DFT results

- Sr2HfNbO6 (space group P4/mmm): LDA DOS within ~0.2 eV of E$_{F}$ 0.202 states/eV per atom
- matlockite-type BiOBr, under biaxial strain of +0.8% in the (001) plane: PBE+D3(BJ) m$_{e}$* 0.40 m_e
- monoclinic Na$_{2}$CO$_{3}$, under biaxial strain of -1% in the (010) plane: r²SCAN (remark: doubtful) hole effective mass (harmonic mean over directions) 3.009 m_e
- Mg$_{4}$Si$_{3}$GeN$_{8}$ (space group No. 1): r²SCAN hole effective mass (harmonic mean over directions) 1.565 m_e
- TiSiO$_{4}$ (space group No. 4): GGA-PBEsol (remark: doubtful: it relaxed to a cell whose proportions differ from the given one's by over 8%) m$_{e}$* 2.74 m_e
- GeSi$_{2}$ (space group No. 156), +2% [0001] uniaxial strain, lateral dimensions fixed: PW91 hole effective mass (harmonic mean over directions) 0.153 m_e, strain energy per atom 4.467 meV/atom, uniaxial stress (tension positive) 3.310 GPa
- SrCaTi2O6 (space group P4/mmm): rigid-ion Morse (force field) average volume per atom 11.7 A^3/atom
- SrPbTiSnO6 (space group R3m), +1.5% uniaxial strain along [0001]: GGA-PBE (remark: doubtful) m$_{e}$* 0.46 m_e